Calculated properties

At the HSE06 level, tetragonal KMgP (P4/nmm) shows an a-axis lattice thermal conductivity at 300 K (BTE, HSE06) of 5.61 W/mK, a κ_ph,b (300 K, HSE06 BTE) of 5.61 W/mK, a κ_L along c at 300 K (HSE06, phonon BTE) of 2.05 W/mK, a phonon MFP at 50% of cumulative κ_L at 300 K from the HSE06 Boltzmann transport equation of 19.5 nm, a Tr(κ_L)/3 of the isotope-pure crystal at 300 K from the phonon Boltzmann equation with HSE06 of 4.49 W/mK and a 4ph share of the total scattering rate of heat-carrying phonons at 300 K (HSE06 phonon BTE) of 9.4 %.
According to r²SCAN's bands fitted to HSE06's (with spin-orbit coupling), monoclinic Cu2In2TeS3 (C2) has an E_CBM − E_VBM of the bands used (HSE06+SOC) of 1.12 eV.
At the strained cells' levels (r²SCAN, without spin-orbit coupling) level, rhombohedral PbSb2Te4 (R-3m) (temperature: 600, bands: hse06, carriers: holes, doping: 19) shows a hole deformation potential of 5.5 eV.
At the r²SCAN+rVV10 level, tetragonal CdMnAl4S8 (P-4) shows a bulk modulus B_0 of 46 GPa.